Calculated properties

| Compound | System | Theory | Remark | Result |
|---|---|---|---|---|
| TiN (titanium(III) nitride) | substitutional Ir on the Ti site | RPBE | not checked against measurements | diagonal component of the isotropic elastic dipole tensor, P_11 = P_22 = P_33 (positive for lattice expansion) 3.8 eV |
| electron-impact fragmentation of GeHI gas into the cation GeI⁺ and the atomic anion H⁻ | - | r²SCAN-D4//ωB97X-D3(BJ) | not checked against measurements | thermochemical onset at 0 K 9.28 eV |